{"compound": "In2AlAs2Sb", "space_group": "Imm2", "system": "(010) surface, 6.4 Å film", "method": "r²SCAN", "mean distance to the nearest neighbour [Å]": 2.611, "distance between the film's outermost nuclei [Å]": 4.946, "shortest distance between two atoms [Å]": 2.502}
{"compound": "(11-20)-oriented rhombohedral CSi₃ surface", "space_group": "R3m", "system": "t_film = 8.3 Å", "method": "PBEsol", "mean distance to the nearest neighbour [Å]": 1.999, "distance between the film's outermost nuclei [Å]": 8.018, "shortest distance between two atoms [Å]": 1.828}
{"compound": "(010)-oriented monoclinic Zn₄S₂SeTe surface", "space_group": "Cm", "system": "t_film = 4.0 Å", "method": "PBE", "mean distance to the nearest neighbour [Å]": 2.333, "distance between the film's outermost nuclei [Å]": 3.208, "shortest distance between two atoms [Å]": 2.270}
{"compound": "γ-P3N5", "space_group": "Imm2", "system": "(100) surface, 6.5 Å film", "method": "r²SCAN", "mean distance to the nearest neighbour [Å]": 1.620, "distance between the film's outermost nuclei [Å]": 5.512, "shortest distance between two atoms [Å]": 1.537}
{"compound": "(110)-oriented tetragonal Ca₃BN₃ surface", "space_group": "P4/mmm", "system": "t_film = 10.0 Å", "method": "PBEsol", "mean distance to the nearest neighbour [Å]": 1.882, "distance between the film's outermost nuclei [Å]": 7.508, "shortest distance between two atoms [Å]": 1.354}
{"compound": "(10-10)-oriented trigonal Sn₂MgBr₆ surface", "space_group": "P-31m", "system": "t_film = 6.1 Å", "method": "LDA", "mean distance to the nearest neighbour [Å]": 2.666, "distance between the film's outermost nuclei [Å]": 3.974, "shortest distance between two atoms [Å]": 2.605}
{"compound": "(100)-oriented tetragonal BiIn surface", "space_group": "P4/nmm", "system": "t_film = 9.9 Å", "method": "PBE", "mean distance to the nearest neighbour [Å]": 3.140, "distance between the film's outermost nuclei [Å]": 7.316, "shortest distance between two atoms [Å]": 3.123}
{"compound": "NiAs-type NiBi", "space_group": "P63/mmc", "system": "(10-10) surface, 3.6 Å film", "method": "PBE", "mean distance to the nearest neighbour [Å]": 2.652, "distance between the film's outermost nuclei [Å]": 2.105, "shortest distance between two atoms [Å]": 2.622}
{"compound": "Be2MnCo", "space_group": "Fm-3m", "system": "(110) surface, 7.4 Å film", "method": "PBEsol", "mean distance to the nearest neighbour [Å]": 2.268, "distance between the film's outermost nuclei [Å]": 6.019, "shortest distance between two atoms [Å]": 2.252}
{"compound": "(010)-oriented fergusonite NbLaO₄ surface", "system": "t_film = 5.7 Å", "method": "PBEsol", "mean distance to the nearest neighbour [Å]": 1.927, "distance between the film's outermost nuclei [Å]": 4.724, "shortest distance between two atoms [Å]": 1.826}
{"compound": "(11-20)-oriented trigonal AlGa₂P₂As surface", "space_group": "P3m1", "system": "t_film = 7.8 Å", "method": "PBEsol", "mean distance to the nearest neighbour [Å]": 2.353, "distance between the film's outermost nuclei [Å]": 6.606, "shortest distance between two atoms [Å]": 2.320}
{"compound": "Bi4Sb2Te4S5", "system": "sheet", "method": "PBEsol", "mean distance to the nearest neighbour [Å]": 2.774, "height between the outermost atoms [Å]": 7.694, "lattice constant a [Å]": 4.107, "lattice constant b [Å]": 21.35, "mean distance from Te to its 3 nearest neighbours [Å]": 3.049, "mean distance from S to its 3 nearest neighbours [Å]": 2.775}
{"compound": "(100)-oriented tetragonal SnCuO₂ surface", "space_group": "P4/nmm", "system": "t_film = 3.8 Å", "method": "PBEsol", "mean distance to the nearest neighbour [Å]": 2.003, "distance between the film's outermost nuclei [Å]": 1.933, "shortest distance between two atoms [Å]": 1.905}
{"compound": "(110)-oriented tetragonal AlZnMn₂ surface", "space_group": "P4/mmm", "system": "t_film = 3.8 Å", "method": "PBEsol", "mean distance to the nearest neighbour [Å]": 2.563, "distance between the film's outermost nuclei [Å]": 2.136, "shortest distance between two atoms [Å]": 2.558}
{"compound": "TaNi2", "space_group": "I4/mmm", "system": "(110) surface, 6.7 Å film", "method": "PBE", "mean distance to the nearest neighbour [Å]": 2.521, "distance between the film's outermost nuclei [Å]": 4.446, "shortest distance between two atoms [Å]": 2.504}
{"compound": "(11-20)-oriented rhombohedral AlBAs₂ surface", "space_group": "R3m", "system": "t_film = 9.3 Å", "method": "PBE", "mean distance to the nearest neighbour [Å]": 2.167, "distance between the film's outermost nuclei [Å]": 8.374, "shortest distance between two atoms [Å]": 2.061}